Calculated properties

Cu (space group Fm-3m, cubic), random substitution of copper by platinum, 2.9 for every 100 atomic sites of the perfect crystal by r2SCAN on PBEsol geometries => rough share of the projected density of states at the Fermi level (on Cu) 94 %, rough share of the projected density of states at the Fermi level (on Pt) 6 %
ZrN (space group Fm-3m, cubic), random substitution of zirconium by molybdenum, 6% of Zr sites, equivalent to 2.9 per 100 total lattice sites by r2SCAN on PBEsol geometries => rough share of the projected density of states at the Fermi level (on Zr) 72 %, rough share of the projected density of states at the Fermi level (on N) 17 %, rough share of the projected density of states at the Fermi level (on Mo) 11 %
Ru36W24C40 in the amorphous state, rapidly cooled from the liquid state by r2SCAN on PBEsol geometries (remark: some light atoms bonded to each other; not fully relaxed; a learned potential made the glass) => rough share of the projected density of states at the Fermi level (on Ru) 63 %, rough share of the projected density of states at the Fermi level (on W) 30 %, rough share of the projected density of states at the Fermi level (on C) 7 %
Ta45Al30N25 in the amorphous state, rapidly cooled from the liquid state by r2SCAN on PBEsol geometries (remark: a learned potential made the glass) => rough share of the projected density of states at the Fermi level (on Ta) 88 %, rough share of the projected density of states at the Fermi level (on Al) 5 %, rough share of the projected density of states at the Fermi level (on N) 6 %